First-principles data

When Li on Al's site next to S on N's site in wurtzite AlN (P63mc) (charge +1, spin 1, about Cs symmetry, nucleus: N with 4 Al at 1.87 to 1.90 Å, 2.91 Å from the atom with the most spin, mean of 2 alike) is calculated with PBEsol on HSE06 geometries, the isotropic ¹⁴N hyperfine coupling a is 0.49 MHz, the axial ¹⁴N hyperfine coupling b (A∥ = a + 2b) is 0.99 MHz, the quadrupole coupling eQVzz/h of ¹⁴N is -0.01 MHz and the net spin on the atom (in its Voronoi cell) is 0.036 electrons.

We ran DD-PBE0 on HSE06 geometries on C replacing N next to O replacing N in boron nitride (F-43m) (charge +1, spin 1/2, about C1 symmetry, nucleus: N with 4 B at 1.56 to 1.59 Å, 2.5 Å from the atom with the most spin) and found that its isotropic ¹⁴N hyperfine coupling a is 7.36 MHz, its axial ¹⁴N hyperfine coupling b (A∥ = a + 2b) is 4.01 MHz, its quadrupole coupling eQVzz/h of ¹⁴N is 0.48 MHz and its net spin on the atom (in its Voronoi cell) is 0.063 electrons.

When Mn replacing Ga next to a N vacancy defect in wurtzite gallium nitride (P6_3mc) (charge +1, spin 2, about Cs symmetry, nucleus: N with 1 Mn at 1.93 Å and 3 Ga at 1.98 Å, 1.93 Å from the atom with the most spin) is calculated with r2SCAN on HSE06 geometries (remark: in a test radical the isotropic part was over 25% off the all-electron value), the isotropic ¹⁴N hyperfine coupling a is -1.98 MHz and the axial ¹⁴N hyperfine coupling b (A∥ = a + 2b) is -1.50 MHz.